Formula & Case & Functional & Remark & Thermodynamically stable charge state with the Fermi level at the Ge valence band maximum [e] & Equilibrium defect charge for the Fermi level at E_C of Ge [e] \\
\hline
Ge vacancy defect near the (001) Ge/GeO₂ interface & 3.5 Å into the Ge from interface 1, at a site bonded to 4 Ge & HISS & one site in one model; shallow levels aren't counted; a nearby site is lower; a lower state of another sort isn't counted & -1 & -2 \\